Crystal	Symmetry	Case	Functional	Remark	Result
CoPd2	C2/m, No. 12	(001) slab, 11.9 Å thick layer	DFT-HSE06	-	work function 4.6 eV
Hf2SSe3	Pmn21	sheet, 1 layer	HSE06+D3	-	mean distance to the nearest neighbour 2.598 Å; height between the outermost atoms 3.156 Å; lattice constant a 3.713 Å; lattice constant b 6.426 Å
LaCoGe2	Cmcm, No. 63	(001) slab, 10.5 Å thick layer	DFT-r2SCAN	-	surface energy 1.1 J/m2
TaPt2Si3	Pmc21	(110) surface, 10.0 Å film	DFT-r2SCAN	-	work function 4.9 eV
TiAl7	P2/m	Zr substituting for Ti, 1 in 4	SCAN+rVV10	doubtful: it includes the strain energy of another functional's geometry	substitution energy -0.1 eV
Al2PN	Cm, No. 8	-	DFT-PBEsol	without LO-TO splitting	highest zone-center phonon 676 cm-1
durangite (NaAlAsO4F)	-	(010) slab, 8.5 Å thick layer	DFT-r2SCAN	-	surface energy 2.5 J/m2
MoCo3Ni4	I4/mmm, No. 139	(100) slab, 8.7 Å thick layer	DFT-PBEsol	-	magnetic moment 0.6 μB/atom
ordered Ca2IrRhAl0.5Ga0.5	C2, No. 5	-	PET-MAD-S 1.6 (machine-learned potential)	-	volume 20 Å³/atom
CaAgAsO4	I-4	-	DFT-PBEsol	-	elastic Debye temperature 154.2 K
Ti3Zn3N	Fd-3m, No. 227	point defect B_N, site fraction 1/4	r2SCAN+D3(BJ)	-	density of states within about 0.4 eV of the Fermi level 0.675 states/eV per atom
K2CdSnS4	I-4, No. 82	(100) slab, 7.2 Å thick layer	DFT-r2SCAN	-	surface energy 0.3 J/m2